First-principles data

scalar-relativistic ωB97M-V gives the rhodium–xenon neutral-atom pair in isolation (lowest electronic state found, relative to the separated-atom limit) (remark: not checked against measurements) a pair potential V(r) at r = 0.8 Å of 676.8 eV, a pair potential V(r) at r = 0.9 Å of 430.9 eV, a pair potential V(r) at r = 1 Å of 277.5 eV, a pair potential V(r) at r = 1.1 Å of 177.8 eV, a pair potential V(r) at r = 1.2 Å of 114.4 eV and a pair potential V(r) at r = 1.3 Å of 74.41 eV. BEEF-vdW on rescaled rev-vdW-DF2 geometries predicts that inward transport of oxygen atoms at the (111)-oriented rhodium surface (initial state: most stable surface site, final state: most stable subsurface site down to 2.15 Å, moving atom: the most weakly adsorbed of 6 O per cell (10.6 nm⁻²), others remain adsorbed) (remark: not checked against measurements; the saddle leads to a state with a displaced host atom) has an Ea (overall, without ZPE) of 1.89 eV.